First-principles data

Within rev-vdW-DF2, Al3PAsSb (Imm2) is found to have a lowest Γ-point phonon frequency excluding acoustic modes (imaginary reported as negative) of 72.95 cm^-1.